Within HSE06 with spin–orbit coupling, holes in WSiO5 (C2/c) is found to have a Seebeck coefficient S at T = 900 K and doping concentration 1e+18 cm⁻³ of 819 uV/K, a Seebeck coefficient S at T = 900 K and doping concentration 1e+19 cm⁻³ of 621 uV/K, a Seebeck coefficient S at T = 900 K and doping concentration 1e+20 cm⁻³ of 423 uV/K and a Seebeck coefficient S at T = 900 K and doping concentration 1e+21 cm⁻³ of 226 uV/K.
Within HSE06 with spin–orbit coupling, holes in La2CaTe4 (I-42d, tetragonal) is found to have a Seebeck coefficient S at T = 900 K and doping concentration 1e+18 cm⁻³ of 637 uV/K, a Seebeck coefficient S at T = 900 K and doping concentration 1e+19 cm⁻³ of 440 uV/K, a Seebeck coefficient S at T = 900 K and doping concentration 1e+20 cm⁻³ of 252 uV/K and a Seebeck coefficient S at T = 900 K and doping concentration 1e+21 cm⁻³ of 99 uV/K.
Within r²SCAN with spin–orbit coupling, electrons in In2BaP2 (P21/m, monoclinic) (remark: The undoped crystal's own electrons and holes change the coefficient by 10 μV/K or more up to 10¹⁸ per cm³ at 900 K, and the second set's often at heavier doping and lower temperature too. Those values hang on the gap, and on giving electrons and holes the same relaxation time. r2SCAN usually makes a gap too narrow. HSE06 gives these bands a gap of 0.96 eV) is found to have a Seebeck coefficient S at T = 900 K and doping concentration 1e+18 cm⁻³ of -338 uV/K, a Seebeck coefficient S at T = 900 K and doping concentration 1e+19 cm⁻³ of -342 uV/K, a Seebeck coefficient S at T = 900 K and doping concentration 1e+20 cm⁻³ of -163 uV/K and a Seebeck coefficient S at T = 900 K and doping concentration 1e+21 cm⁻³ of -66 uV/K.
Electrons in Ba2Sb2O2Se3 (C2/m, monoclinic) was studied in r²SCAN with spin–orbit coupling (remark: The undoped crystal's own electrons and holes change the coefficient by 10 μV/K or more up to 10¹⁸ per cm³ at 900 K, and the second set's often at heavier doping and lower temperature too. Those values hang on the gap, and on giving electrons and holes the same relaxation time. r2SCAN usually makes a gap too narrow. HSE06 gives these bands a gap of 1.39 eV), where its Seebeck coefficient S at T = 900 K and doping concentration 1e+18 cm⁻³ equals -617 uV/K, its Seebeck coefficient S at T = 900 K and doping concentration 1e+19 cm⁻³ equals -448 uV/K, its Seebeck coefficient S at T = 900 K and doping concentration 1e+20 cm⁻³ equals -249 uV/K and its Seebeck coefficient S at T = 900 K and doping concentration 1e+21 cm⁻³ equals -52 uV/K.
Within r²SCAN with spin–orbit coupling, holes in Tl2PbZrSe4 (C2/c) (remark: The undoped crystal's own electrons and holes change the coefficient by 10 μV/K or more up to 10¹⁸ per cm³ at 900 K, and the second set's often at heavier doping and lower temperature too. Those values hang on the gap, and on giving electrons and holes the same relaxation time. r2SCAN usually makes a gap too narrow. HSE06 gives these bands a gap of 0.82 eV) is found to have a Seebeck coefficient S at T = 900 K and doping concentration 1e+18 cm⁻³ of 343 uV/K, a Seebeck coefficient S at T = 900 K and doping concentration 1e+19 cm⁻³ of 305 uV/K and a Seebeck coefficient S at T = 900 K and doping concentration 1e+20 cm⁻³ of 143 uV/K.
Holes in ZnMgSe2 (I-42d, tetragonal) was studied in HSE06 with spin–orbit coupling, where its Seebeck coefficient S at T = 900 K and doping concentration 1e+18 cm⁻³ equals 707 uV/K, its Seebeck coefficient S at T = 900 K and doping concentration 1e+19 cm⁻³ equals 510 uV/K, its Seebeck coefficient S at T = 900 K and doping concentration 1e+20 cm⁻³ equals 315 uV/K and its Seebeck coefficient S at T = 900 K and doping concentration 1e+21 cm⁻³ equals 146 uV/K.
Within r²SCAN with spin–orbit coupling, holes in stannite Cu2ZnSiTe4 (I-42m) (remark: The undoped crystal's own electrons and holes change the coefficient by 10 μV/K or more up to 10¹⁹ per cm³ at 600 K and up to 10¹⁹ at 900 K, and the second set's often at heavier doping and lower temperature too. Those values, of which some even have their sign reversed, hang on the gap, and on giving electrons and holes the same relaxation time. r2SCAN usually makes a gap too narrow. HSE06 gives these bands a gap of 0.84 eV) is found to have a Seebeck coefficient S at T = 900 K and doping concentration 1e+18 cm⁻³ of -51 uV/K, a Seebeck coefficient S at T = 900 K and doping concentration 1e+19 cm⁻³ of 186 uV/K, a Seebeck coefficient S at T = 900 K and doping concentration 1e+20 cm⁻³ of 224 uV/K and a Seebeck coefficient S at T = 900 K and doping concentration 1e+21 cm⁻³ of 103 uV/K.
Within HSE06 with spin–orbit coupling, electrons in BaCaTe2 (R-3m) is found to have a Seebeck coefficient S at T = 900 K and doping concentration 1e+18 cm⁻³ of -626 uV/K, a Seebeck coefficient S at T = 900 K and doping concentration 1e+19 cm⁻³ of -429 uV/K, a Seebeck coefficient S at T = 900 K and doping concentration 1e+20 cm⁻³ of -236 uV/K and a Seebeck coefficient S at T = 900 K and doping concentration 1e+21 cm⁻³ of -83 uV/K.
Electrons in Hg4MgSe5 (I-4m2, tetragonal) was studied in r²SCAN with spin–orbit coupling (remark: The undoped crystal's own electrons and holes change the coefficient by 10 μV/K or more up to 10¹⁸ per cm³ at 300 K, up to 10¹⁸ at 600 K and up to 10¹⁹ at 900 K, and the second set's often at heavier doping and lower temperature too. Those values hang on the gap, and on giving electrons and holes the same relaxation time. r2SCAN can close a real gap. HSE06 gives these bands a gap of 0.32 eV), where its Seebeck coefficient S at T = 900 K and doping concentration 1e+18 cm⁻³ equals -76 uV/K and its Seebeck coefficient S at T = 900 K and doping concentration 1e+19 cm⁻³ equals -88 uV/K.
Holes in MgGeF6 (magnesium hexafluorogermanate) (Fm-3m, cubic) was studied in HSE06 with spin–orbit coupling, where its Seebeck coefficient S at T = 900 K and doping concentration 1e+18 cm⁻³ equals 892 uV/K, its Seebeck coefficient S at T = 900 K and doping concentration 1e+19 cm⁻³ equals 694 uV/K, its Seebeck coefficient S at T = 900 K and doping concentration 1e+20 cm⁻³ equals 495 uV/K and its Seebeck coefficient S at T = 900 K and doping concentration 1e+21 cm⁻³ equals 296 uV/K.
Within HSE06 with spin–orbit coupling, holes in SnAg2F6 (P42/mnm, tetragonal) (remark: The holes are so heavy that they may hop rather than move in bands, which the calculation assumes) is found to have a Seebeck coefficient S at T = 900 K and doping concentration 1e+18 cm⁻³ of 862 uV/K, a Seebeck coefficient S at T = 900 K and doping concentration 1e+19 cm⁻³ of 663 uV/K, a Seebeck coefficient S at T = 900 K and doping concentration 1e+20 cm⁻³ of 464 uV/K and a Seebeck coefficient S at T = 900 K and doping concentration 1e+21 cm⁻³ of 265 uV/K.
Holes in Ba(OH)I (barium hydroxide iodide) (Pnma, orthorhombic) was studied in r²SCAN with spin–orbit coupling, where its Seebeck coefficient S at T = 900 K and doping concentration 1e+18 cm⁻³ equals 761 uV/K, its Seebeck coefficient S at T = 900 K and doping concentration 1e+19 cm⁻³ equals 563 uV/K, its Seebeck coefficient S at T = 900 K and doping concentration 1e+20 cm⁻³ equals 368 uV/K and its Seebeck coefficient S at T = 900 K and doping concentration 1e+21 cm⁻³ equals 186 uV/K.